Relaxed structures from a DFT study of interstitial Ni in InAl7N8 (Cm)

They can include metastable forms and reference structures, such as a clean host or a free molecule. Learned potentials proposed many of the starting structures, and made any amorphous part.

A periodic cell (Al28In4N32Ni, charge +2, atomic moments summing to 1.9 μB), relaxed in r2SCAN with forces of up to 0.20 eV/Å left:
65
Lattice="-5.0701 6.3149 5.4776 5.0701 6.3149 -5.4776 -5.1002 6.3149 -5.4806" pbc="T T T"
Al 0.022 11.09 -8.186
N -0.745 9.484 -7.44
N -0.591 12.643 -7.303
Al -2.495 12.654 -7.315
Al -2.6 15.799 -7.33
Al -2.729 9.484 -7.108
In -5.064 6.344 -5.503
N -2.959 6.331 -5.477
Al -0.068 6.356 -5.461
N 1.88 6.431 -5.516
In 0.021 9.483 -5.462
N 2.125 9.483 -5.498
In -5.066 12.623 -5.502
N -2.96 12.637 -5.477
Al -0.068 12.611 -5.461
Al -5.038 15.799 -5.515
N -3.128 15.799 -5.473
Al -5.157 9.484 -5.407
N -3.212 9.484 -5.343
N -0.68 7.807 -4.468
Al -2.55 7.893 -4.479
Al 2.544 7.936 -4.525
N -5.755 7.996 -4.454
N -5.755 10.972 -4.454
Al -2.549 11.075 -4.479
N -0.679 11.16 -4.468
Al -2.514 14.221 -4.545
N -5.774 14.341 -4.476
N -5.774 17.256 -4.477
N -3.159 4.72 -2.747
N 1.943 4.741 -2.74
Al -0.008 4.757 -2.734
Al -5.088 7.923 -2.716
N -3.174 7.919 -2.676
Al -0.003 7.885 -2.735
N 1.906 7.883 -2.726
Al -5.088 11.045 -2.715
N -3.174 11.049 -2.676
Al -0.003 11.082 -2.735
Al -5.048 14.192 -2.708
N -3.16 14.248 -2.747
N -0.695 6.321 -1.968
N -5.786 9.484 -1.969
N -0.695 12.646 -1.969
Al -2.583 6.302 -1.861
Al -2.583 12.666 -1.861
Al -2.475 3.169 -1.845
N -0.54 3.169 -1.807
Al -2.468 9.484 -1.82
N -0.557 9.484 -1.828
Al -7.565 12.629 -1.837
N -5.661 12.64 -1.825
N -3.19 6.221 -0.038
In -5.069 9.484 -0.02
N -2.924 9.484 0.053
Al -2.636 7.717 0.839
Al -2.636 11.251 0.839
Al -7.584 11.061 0.932
Al -2.526 4.716 0.952
N -5.7 7.786 0.999
N -5.7 11.181 0.999
Ni -1.765 9.484 1.829
Al -5.077 7.896 2.744
N -3.126 7.912 2.737
N -3.163 4.77 2.752

A periodic cell (Al28In4N32Ni, charge +4), relaxed in r2SCAN with forces of up to 0.11 eV/Å left:
65
Lattice="-5.0701 6.3149 5.4776 5.0701 6.3149 -5.4776 -5.1002 6.3149 -5.4806" pbc="T T T"
Al 0.036 11.085 -8.157
N -0.8 9.459 -7.499
Al -2.488 12.645 -7.297
N -0.598 12.616 -7.291
Al -2.604 15.774 -7.322
Al -2.764 9.459 -7.054
In -5.085 6.335 -5.494
N -2.991 6.301 -5.461
Al -0.075 6.338 -5.457
N 1.87 6.417 -5.511
N 2.097 9.459 -5.496
In -5.085 12.582 -5.495
N -2.992 12.616 -5.461
Al -0.076 12.581 -5.456
Al -5.019 15.773 -5.532
N -3.132 15.773 -5.462
Al -5.168 9.458 -5.387
In 0.001 9.458 -5.445
N -3.231 9.458 -5.313
N -0.698 7.784 -4.47
Al -2.566 7.87 -4.454
Al 2.527 7.914 -4.517
Al -2.566 11.047 -4.454
N -0.697 11.134 -4.47
Al -2.518 14.197 -4.535
N -5.77 7.962 -4.432
N -5.77 10.954 -4.433
N -5.836 14.382 -4.423
N -5.835 17.165 -4.423
N 1.973 4.668 -2.754
N -3.164 4.692 -2.741
Al -0.031 4.718 -2.727
Al -5.088 7.9 -2.693
Al -0.006 7.859 -2.731
N 1.899 7.851 -2.72
Al -5.088 11.015 -2.694
Al -0.007 11.057 -2.731
Al -5.036 14.147 -2.679
N -3.166 14.224 -2.741
N -3.174 7.894 -2.645
N -3.175 11.024 -2.646
N -0.691 6.293 -1.955
N -0.689 12.625 -1.956
Al -2.589 6.269 -1.85
N -5.784 9.458 -1.948
Al -2.483 3.142 -1.834
N -0.54 3.145 -1.791
Al -2.453 9.459 -1.82
N -0.556 9.458 -1.819
Al -7.558 12.587 -1.82
N -5.667 12.614 -1.814
Al -2.588 12.647 -1.85
N -3.201 6.185 -0.033
In -5.101 9.457 -0.003
N -2.907 9.459 0.124
Al -2.684 7.661 0.839
Al -2.685 11.255 0.838
Al -7.588 11.035 0.942
Al -2.543 4.688 0.96
N -5.699 7.755 1.007
N -5.698 11.163 1.007
Ni -1.814 9.459 1.841
N -3.098 7.934 2.725
N -3.171 4.751 2.757
Al -5.101 7.886 2.75

A periodic cell (Al28In4N32Ni), relaxed in r2SCAN with forces of up to 0.14 eV/Å left:
65
Lattice="-5.0701 6.3149 5.4776 5.0701 6.3149 -5.4776 -5.1002 6.3149 -5.4806" pbc="T T T"
Al -0.003 11.053 -8.209
N -0.687 9.489 -7.462
Al -2.543 9.578 -7.388
Al -2.506 12.646 -7.296
N -0.588 12.628 -7.289
Al -2.61 15.775 -7.294
Ni -3.464 7.894 -6.338
N 1.915 6.318 -5.453
In -0.022 9.471 -5.486
N 2.092 9.466 -5.471
In -5.074 12.607 -5.481
N -2.969 12.643 -5.47
Al -0.032 6.303 -5.439
N -3.14 9.578 -5.412
Al -0.025 12.632 -5.436
Al -5.109 15.784 -5.442
N -3.164 15.773 -5.447
Al 2.515 7.896 -4.512
N -5.765 10.934 -4.461
Al -2.524 11.086 -4.507
N -0.648 11.164 -4.464
Al -2.543 14.207 -4.52
N -5.738 14.309 -4.483
N -5.751 17.252 -4.464
N -0.618 7.775 -4.437
Al -2.471 7.862 -4.397
N -5.792 8.003 -4.43
N -3.177 4.718 -2.707
Al -0.021 4.759 -2.721
N 1.902 4.797 -2.738
Al -5.106 7.911 -2.711
N -3.184 7.908 -2.669
Al 0.01 7.875 -2.693
N 1.907 7.878 -2.694
Al -5.079 11.013 -2.732
N -3.179 11.032 -2.709
Al -0.015 11.066 -2.72
Al -5.094 14.224 -2.74
N -3.187 14.227 -2.717
N -0.714 6.318 -1.952
N -0.75 12.609 -1.975
N -5.794 9.474 -1.946
Al -7.516 12.53 -1.874
Al -2.516 3.154 -1.821
N -0.613 3.181 -1.831
Al -2.599 6.301 -1.81
Al -2.488 9.485 -1.819
N -0.57 9.472 -1.813
N -5.627 12.615 -1.831
Al -2.624 12.631 -1.828
Al -0.042 3.146 0.038
N -3.148 6.305 0.022
In -5.055 9.463 0.004
N -2.948 9.482 -0.001
N -7.992 12.548 0.043
In -0.034 12.625 0
Al -2.539 4.724 0.944
Al -2.511 7.891 0.916
Al -2.531 11.063 0.936
N -5.74 7.782 1.011
Al -7.6 11.009 0.973
N -5.723 11.15 1.013
N -3.152 7.887 2.663
N -3.169 4.721 2.754
Al -5.104 7.874 2.761

A periodic cell (Al28In4N32Ni, charge -2), relaxed in r2SCAN with forces of up to 0.28 eV/Å left:
65
Lattice="-5.0701 6.3149 5.4776 5.0701 6.3149 -5.4776 -5.1002 6.3149 -5.4806" pbc="T T T"
Al -0.02 11.081 -8.239
N -0.683 9.498 -7.501
Al -2.542 9.54 -7.364
Al -2.503 12.647 -7.271
N -0.585 12.633 -7.258
Al -2.608 15.785 -7.288
Ni -3.503 7.798 -6.296
N 1.795 6.314 -5.455
In 4.991 6.388 -5.509
In -0.065 9.495 -5.513
N 2.037 9.476 -5.496
In -5.072 12.577 -5.467
Al -0.276 6.289 -5.437
N -3.03 9.57 -5.438
N -2.965 12.65 -5.445
Al -5.106 15.836 -5.448
N -3.152 15.799 -5.436
Al 2.384 7.886 -4.504
N -5.748 10.86 -4.515
Al -2.5 11.082 -4.502
N -0.628 11.183 -4.463
Al -2.517 14.217 -4.499
N -5.717 14.33 -4.533
N -5.785 17.294 -4.482
Al -2.438 7.858 -4.415
N -0.564 7.853 -4.377
N -5.979 8.029 -4.341
Al -5.087 10.984 -2.78
Al -5.094 14.239 -2.786
Al 0.003 4.741 -2.675
N -3.194 4.751 -2.739
N 1.922 4.793 -2.7
Al -5.14 7.913 -2.723
N -3.191 7.91 -2.676
Al 0.008 7.895 -2.651
N -3.208 10.993 -2.734
Al -0.034 11.097 -2.706
N -3.21 14.258 -2.733
N 1.878 7.875 -2.63
N -5.575 12.614 -1.973
N -0.917 12.575 -2.039
N -0.716 6.32 -1.941
N -5.795 9.483 -1.917
Al -7.478 12.539 -1.896
Al -2.545 3.173 -1.833
N -0.674 3.21 -1.831
Al -2.6 6.309 -1.818
Al -2.491 9.489 -1.827
N -0.576 9.494 -1.8
Al -2.736 12.625 -1.826
Al -0.034 2.987 -0.004
N -3.127 6.307 0.022
In -5.022 9.421 0.019
N -2.928 9.487 -0.009
N -7.357 12.557 -0.003
Al -5.076 6.329 0.069
Al -2.527 4.692 0.929
Al -2.487 7.906 0.913
Al -2.578 11.097 0.932
Al -7.509 11.018 0.97
N -5.714 7.773 1.061
N -5.629 11.051 1.085
N -3.165 4.721 2.74
N -3.109 7.904 2.654
Al -5.094 7.847 2.886

A periodic cell (Al28In4N32Ni, charge -1, atomic moments summing to 0.6 μB), relaxed in r2SCAN with forces of up to 0.21 eV/Å left:
65
Lattice="-5.0701 6.3149 5.4776 5.0701 6.3149 -5.4776 -5.1002 6.3149 -5.4806" pbc="T T T"
Al -0.01 11.074 -8.227
N -0.682 9.5 -7.489
Al -2.539 9.561 -7.379
Al -2.505 12.647 -7.284
N -0.587 12.631 -7.266
Al -2.609 15.778 -7.285
Ni -3.495 7.875 -6.342
N 1.871 6.317 -5.453
In -0.047 9.477 -5.505
N 2.062 9.465 -5.477
In -5.07 12.584 -5.479
N -2.963 12.649 -5.457
Al -0.099 6.296 -5.442
N -3.073 9.586 -5.419
Al -5.102 15.806 -5.449
N -3.155 15.774 -5.438
Al 2.458 7.893 -4.5
N -5.754 10.89 -4.487
Al -2.507 11.09 -4.501
N -0.632 11.168 -4.468
Al -2.525 14.209 -4.502
N -5.718 14.315 -4.51
N -5.74 17.293 -4.491
N -0.609 7.792 -4.429
Al -2.47 7.864 -4.42
N -5.885 8.016 -4.36
Al -5.102 14.228 -2.758
N -3.191 4.732 -2.715
Al -0.013 4.757 -2.712
N 1.915 4.797 -2.727
Al -5.122 7.916 -2.699
N -3.189 7.91 -2.677
Al 0.002 7.88 -2.687
N 1.885 7.877 -2.663
Al -5.09 10.996 -2.749
N -3.202 11.015 -2.721
Al -0.021 11.068 -2.722
N -3.204 14.235 -2.719
N -0.715 6.32 -1.952
N -0.835 12.567 -2.015
N -5.794 9.479 -1.914
Al -7.51 12.541 -1.877
N -5.616 12.612 -1.867
Al -2.538 3.165 -1.824
N -0.66 3.217 -1.845
Al -2.599 6.305 -1.818
Al -2.492 9.487 -1.828
N -0.574 9.473 -1.814
Al -2.672 12.623 -1.829
In -0.03 0.067 -0.033
Al -0.026 3.053 0.008
N -3.134 6.304 0.018
In -5.032 9.444 0.031
N -2.928 9.489 -0.007
N -7.811 12.536 0.039
Al -5.082 6.325 0.062
Al -2.531 4.707 0.938
Al -2.49 7.896 0.906
Al -2.531 11.081 0.931
Al -7.569 11.004 0.98
N -5.692 11.122 1.031
N -5.719 7.777 1.055
N -3.109 7.895 2.643
N -3.165 4.72 2.751
Al -5.091 7.861 2.85

A periodic cell (Al28In4N32Ni, charge +1, atomic moments summing to 0.9 μB), relaxed in r2SCAN with forces of up to 0.13 eV/Å left:
65
Lattice="-5.0701 6.3149 5.4776 5.0701 6.3149 -5.4776 -5.1002 6.3149 -5.4806" pbc="T T T"
Al 0.012 11.051 -8.206
N -0.662 9.482 -7.45
Al -2.492 9.601 -7.408
Al -2.501 12.649 -7.301
N -0.584 12.622 -7.297
Al -2.608 15.771 -7.301
Ni -3.572 7.955 -6.363
N -2.958 6.306 -5.47
N 1.933 6.315 -5.454
In 0.012 9.473 -5.476
N 2.122 9.468 -5.474
In -5.072 12.618 -5.484
N -2.969 12.63 -5.475
N -3.165 15.792 -5.454
Al -0.007 6.308 -5.435
N -3.17 9.541 -5.399
Al -0.031 12.625 -5.449
Al -5.111 15.773 -5.442
Al 2.525 7.893 -4.51
Al -2.526 11.085 -4.495
N -0.652 11.157 -4.465
Al -2.55 14.211 -4.537
N -5.745 14.306 -4.47
N -5.754 17.228 -4.45
N -0.611 7.779 -4.442
Al -2.448 7.859 -4.376
N -5.772 7.996 -4.436
N -5.776 10.968 -4.44
N -3.161 4.724 -2.719
Al -0.014 4.758 -2.722
N 1.908 4.794 -2.737
Al -5.099 7.908 -2.707
N -3.178 7.904 -2.667
Al 0.015 7.872 -2.69
N 1.911 7.876 -2.7
Al -5.074 11.018 -2.721
N -3.176 11.027 -2.704
Al -0.015 11.053 -2.721
Al -5.076 14.219 -2.738
N -3.172 14.225 -2.725
N -0.709 6.312 -1.952
N -5.793 9.473 -1.955
N -0.739 12.606 -1.977
Al -7.497 12.513 -1.878
Al -2.504 3.152 -1.831
N -0.577 3.156 -1.82
Al -2.591 6.299 -1.801
Al -2.489 9.479 -1.806
N -0.574 9.466 -1.808
N -5.624 12.621 -1.816
Al -2.62 12.629 -1.833
N -3.155 6.304 0.027
In -5.063 9.475 -0.005
N -2.957 9.472 0.015
In -0.083 12.589 0.011
Al -0.112 3.187 0.078
Al -2.516 7.879 0.917
Al -2.533 11.054 0.938
Al -2.545 4.734 0.95
N -5.751 7.782 0.979
Al -7.603 11.031 0.958
N -5.731 11.163 1.01
Al -5.148 7.857 2.711
N -3.169 7.861 2.699
N -3.171 4.723 2.759

A periodic cell (Al28In4N32Ni, charge +3, atomic moments summing to 0.9 μB), relaxed in r2SCAN:
65
Lattice="-5.0701 6.3149 5.4776 5.0701 6.3149 -5.4776 -5.1002 6.3149 -5.4806" pbc="T T T"
Al 0.039 11.115 -8.194
N -0.787 9.483 -7.526
N -0.589 12.643 -7.304
Al -2.49 12.664 -7.306
Al -2.595 15.799 -7.325
Al -2.769 9.484 -7.103
N -2.971 6.329 -5.47
In -5.069 6.355 -5.507
Al -0.067 6.359 -5.466
N 1.879 6.435 -5.515
In 0.003 9.484 -5.481
N 2.103 9.484 -5.509
In -5.069 12.612 -5.508
N -2.97 12.639 -5.47
Al -0.067 12.609 -5.466
Al -5.025 15.798 -5.528
N -3.127 15.799 -5.469
Al -5.156 9.483 -5.403
N -3.212 9.484 -5.342
N -0.682 7.813 -4.482
Al -2.553 7.897 -4.474
Al 2.539 7.941 -4.529
N -5.759 7.997 -4.451
N -5.759 10.97 -4.452
Al -2.553 11.071 -4.474
N -0.682 11.155 -4.482
Al -2.511 14.222 -4.546
N -5.787 14.352 -4.466
N -5.787 17.244 -4.466
N -3.155 4.721 -2.748
N 1.948 4.733 -2.742
Al -0.017 4.758 -2.734
Al -5.084 7.926 -2.712
N -3.169 7.923 -2.662
Al 0.004 7.888 -2.742
N 1.912 7.884 -2.728
Al -5.084 11.041 -2.712
N -3.169 11.045 -2.663
Al 0.004 11.08 -2.742
Al -5.031 14.166 -2.717
N -3.155 14.247 -2.748
N -0.691 6.325 -1.969
N -5.772 9.484 -1.952
N -0.692 12.642 -1.97
Al -2.581 6.301 -1.858
Al -2.581 12.667 -1.858
Al -2.473 3.169 -1.847
N -0.535 3.169 -1.809
Al -2.444 9.484 -1.821
N -0.548 9.484 -1.831
Al -7.56 12.618 -1.828
N -5.659 12.639 -1.826
N -3.191 6.217 -0.038
In -5.072 9.484 -0.005
N -2.881 9.483 0.12
Al -2.531 4.711 0.949
Al -2.639 7.677 0.858
Al -7.581 11.061 0.931
Al -2.639 11.29 0.857
N -5.694 7.783 0.996
N -5.694 11.185 0.996
Ni -1.778 9.483 1.81
N -3.159 4.769 2.75
Al -5.087 7.895 2.743
N -3.122 7.92 2.736

A periodic cell (Al28In4N32Ni, charge +2, atomic moments summing to 1.8 μB), relaxed in r2SCAN with forces of up to 0.17 eV/Å left:
65
Lattice="-5.0701 6.3149 5.4776 5.0701 6.3149 -5.4776 -5.1002 6.3149 -5.4806" pbc="T T T"
Al -0.062 11.069 -8.241
N -0.725 9.519 -7.46
Al 2.453 9.517 -7.474
Al -2.636 9.519 -7.3
Al -2.556 12.635 -7.307
N -0.639 12.608 -7.274
Al -2.624 15.832 -7.321
N 1.914 6.337 -5.487
N -2.983 6.37 -5.486
Al -0.021 6.354 -5.45
In 0 9.519 -5.518
N 2.226 9.517 -5.519
N -2.984 12.665 -5.488
N -3.166 15.832 -5.482
N -2.947 9.518 -5.414
Al -2.428 7.894 -4.572
Al -2.428 11.143 -4.573
Al -2.56 14.249 -4.572
N -0.568 7.823 -4.466
Al 2.453 7.868 -4.5
N -5.784 8.053 -4.455
N -5.784 10.984 -4.453
N -0.568 11.215 -4.465
N -5.764 14.35 -4.501
N -5.763 17.313 -4.501
Ni -4.307 9.517 -3.93
N -3.23 4.794 -2.771
Al -0.041 4.805 -2.771
N -3.232 7.99 -2.777
N -3.233 11.046 -2.778
N -3.23 14.241 -2.771
Al -5.133 14.284 -2.763
N 1.87 4.784 -2.732
Al -5.203 7.821 -2.65
Al -0.007 7.919 -2.707
N 1.905 7.909 -2.702
Al -0.005 11.114 -2.707
Al -5.2 11.215 -2.649
N -0.695 3.203 -1.95
N -0.744 6.356 -1.98
N -5.77 9.516 -2.025
N -0.741 12.677 -1.981
Al -2.623 6.357 -1.86
Al -2.62 12.677 -1.86
Al -2.479 9.517 -1.81
N -0.579 9.516 -1.831
Al -7.626 12.716 -1.827
N -5.708 12.743 -1.797
Al -0.846 3.204 -0.132
In 0.017 0.055 -0.034
In 0.016 6.348 -0.033
Al -5.09 6.368 0.027
N -3.155 6.383 -0.008
In -5.072 9.518 -0.023
N -2.972 9.516 -0.013
Al -0.023 9.517 0.022
Al -2.537 7.955 0.942
Al -7.629 11.1 0.907
Al -2.536 11.079 0.939
Al -2.614 4.852 0.978
N -5.754 7.827 0.966
N -5.753 11.209 0.965
Al -5.111 7.915 2.708
N -3.201 7.938 2.749
N -3.164 4.811 2.777

A periodic cell (Al28In4N32Ni, charge +1, atomic moments summing to 1 μB), relaxed in r2SCAN:
65
Lattice="-5.0701 6.3149 5.4776 5.0701 6.3149 -5.4776 -5.1002 6.3149 -5.4806" pbc="T T T"
Al -0.013 11.052 -8.15
N -0.729 9.484 -7.42
Al -2.612 9.47 -7.268
N -0.589 12.644 -7.262
Al -2.503 12.651 -7.259
Al -2.596 15.793 -7.293
N -2.909 6.31 -5.467
In 0.012 9.475 -5.473
N 2.116 9.491 -5.455
In -5.067 12.64 -5.474
Al -0.037 6.319 -5.424
N 1.907 6.341 -5.419
In -4.977 6.413 -5.397
Al -5.109 9.495 -5.419
N -3.154 9.471 -5.426
N -2.959 12.651 -5.44
Al -5.014 15.753 -5.364
N -3.118 15.796 -5.429
N -0.648 7.788 -4.453
Al -2.509 7.896 -4.524
Al 2.535 7.92 -4.505
N -5.747 10.96 -4.462
Al -2.532 11.064 -4.523
N -0.653 11.175 -4.474
Al -2.51 14.214 -4.499
N -5.764 8.042 -4.438
N -5.727 14.323 -4.442
N -5.751 17.295 -4.394
Al 0.057 11.062 -2.782
N -3.17 4.719 -2.696
Al -0.029 4.749 -2.676
Al -5.123 7.911 -2.701
N -3.214 7.861 -2.742
Al 0.005 7.855 -2.72
N 1.917 7.882 -2.689
Al -5.111 11.044 -2.722
N -3.206 11.039 -2.735
Al -5.098 14.241 -2.699
N -3.183 14.257 -2.706
N 1.879 4.766 -2.621
N -0.717 6.319 -1.94
Al -2.581 9.394 -1.929
N -0.57 9.437 -1.864
N -5.778 9.482 -1.933
N -0.715 12.595 -1.916
N -0.572 3.146 -1.785
Al -2.489 3.167 -1.801
Al -2.598 6.308 -1.81
Al -7.552 12.637 -1.828
N -5.638 12.638 -1.803
Al -2.675 12.676 -1.839
Ni -1.366 10.956 -0.828
N -3.135 6.344 0.04
In -5.037 9.481 0.015
N -2.888 9.531 -0.006
Al -5.081 6.334 0.052
Al -2.512 4.755 0.952
N -5.703 7.794 1.046
Al -2.498 7.916 0.966
Al -7.576 11.053 0.984
N -5.701 11.159 1.042
Al -2.599 11.108 1.103
N -3.132 4.762 2.769
Al -5.069 7.872 2.791
N -3.155 7.883 2.779

A periodic cell (Al28In4N32Ni, charge +1, atomic moments summing to 0.9 μB), relaxed in r2SCAN with forces of up to 0.30 eV/Å left:
65
Lattice="-5.0701 6.3149 5.4776 5.0701 6.3149 -5.4776 -5.1002 6.3149 -5.4806" pbc="T T T"
Al -0.056 11.11 -8.248
N -0.666 9.518 -7.504
Al 2.371 9.518 -7.509
Al -2.569 9.517 -7.326
Al -2.529 12.651 -7.297
N -0.614 12.671 -7.304
Al -2.626 15.833 -7.281
Al -0.019 6.332 -5.466
N 1.909 6.337 -5.468
In -5.084 6.412 -5.482
N -2.974 6.379 -5.472
In -0.087 9.518 -5.505
N 2.156 9.518 -5.525
In -5.081 12.624 -5.481
N -2.973 12.655 -5.473
N -2.689 9.517 -5.438
N -3.185 15.833 -5.447
Ni -4.325 9.517 -4.592
Al -2.558 14.244 -4.56
Al -2.4 7.871 -4.498
Al 2.405 7.864 -4.466
Al -2.401 11.163 -4.499
N -5.767 14.338 -4.505
N -5.767 17.327 -4.504
N -0.534 7.79 -4.444
N -5.853 8.075 -4.449
N -5.852 10.96 -4.449
N -0.534 11.245 -4.445
N -3.236 4.817 -2.773
Al -0.046 4.798 -2.756
Al -5.127 14.241 -2.771
N -3.237 14.219 -2.774
N 1.88 4.78 -2.717
Al -0.011 7.911 -2.675
N 1.886 7.914 -2.664
Al -5.13 7.954 -2.698
N -3.182 7.954 -2.726
Al -5.13 11.082 -2.699
N -3.182 11.081 -2.727
Al -0.011 11.124 -2.675
N -0.777 3.203 -1.991
N -0.73 6.339 -1.949
N -5.815 9.518 -1.942
N -0.731 12.696 -1.949
Al -2.613 6.359 -1.833
Al -2.503 9.518 -1.825
N -0.589 9.517 -1.819
Al -7.6 12.699 -1.819
N -5.685 12.68 -1.826
Al -2.614 12.676 -1.833
Al -1.017 3.202 -0.182
Al -5.088 6.388 0.011
N -3.159 6.384 0.011
In -5.077 9.518 0.004
N -2.972 9.518 -0.002
Al -0.036 9.518 0.033
Al -2.537 7.952 0.943
Al -7.628 11.105 0.918
Al -2.538 11.084 0.942
Al -2.665 4.856 1.011
N -5.755 7.822 0.982
N -5.755 11.213 0.982
Al -5.117 7.922 2.722
N -3.184 4.807 2.814
N -3.191 7.94 2.762

A periodic cell (Al28In4N32Ni, charge +4), relaxed in DD-RSH-CAM with forces of up to 0.14 eV/Å left:
65
Lattice="-5.0701 6.3149 5.4776 5.0701 6.3149 -5.4776 -5.1002 6.3149 -5.4806" pbc="T T T"
Al 0.043 11.073 -8.142
N -0.777 9.458 -7.463
Al -2.499 12.631 -7.304
N -0.601 12.611 -7.294
Al -2.598 15.773 -7.333
Al -2.782 9.459 -7.049
Al -4.991 15.773 -5.559
N -2.986 6.297 -5.458
Al -0.085 6.346 -5.456
N 1.864 6.424 -5.514
In -0.004 9.459 -5.454
N 2.097 9.458 -5.495
N -2.986 12.62 -5.459
Al -0.086 12.571 -5.455
N -3.113 15.773 -5.468
Al -5.176 9.459 -5.388
N -3.238 9.458 -5.305
N -0.697 7.787 -4.467
Al -2.56 7.868 -4.45
Al 2.518 7.921 -4.514
Al -2.561 11.05 -4.45
N -0.698 11.13 -4.467
Al -2.514 14.195 -4.531
N -5.777 7.96 -4.432
N -5.777 10.957 -4.432
N -5.802 14.357 -4.449
N -5.802 17.19 -4.449
N -3.16 4.694 -2.74
Al -0.024 4.728 -2.723
N 1.949 4.683 -2.742
Al -5.09 7.895 -2.696
Al -0.007 7.858 -2.736
N 1.9 7.852 -2.716
Al -5.089 11.023 -2.696
Al -0.007 11.059 -2.736
Al -5.027 14.158 -2.664
N -3.16 14.224 -2.739
N -3.179 7.893 -2.648
N -3.179 11.023 -2.648
N -0.696 6.3 -1.953
N -5.774 9.459 -1.955
N -0.697 12.617 -1.953
Al -2.587 6.273 -1.851
Al -2.588 12.644 -1.852
Al -2.478 3.144 -1.831
N -0.539 3.143 -1.792
Al -2.455 9.458 -1.827
N -0.558 9.459 -1.824
Al -7.57 12.6 -1.826
N -5.672 12.621 -1.816
In 0.025 0.039 -0.031
N -3.206 6.178 -0.036
In 0.025 6.248 -0.031
In -5.124 9.459 -0.004
N -2.903 9.459 0.115
Al -2.709 7.643 0.857
Al -7.584 11.036 0.947
Al -2.709 11.274 0.857
Al -2.552 4.681 0.963
N -5.689 7.755 1.005
N -5.689 11.163 1.005
Ni -1.807 9.459 1.858
N -3.121 7.919 2.736
N -3.17 4.75 2.762
Al -5.094 7.873 2.754
